Simulation summary

DFT (r2SCAN) run on In7AlSb8 (space group Pmm2), -3% uniaxial strain along [001] (remark: doubtful: the cells may differ in a second way, such as a distortion that only some of them made, so their differences needn't come from the stated change) finished: average lateral strain = 1.648 %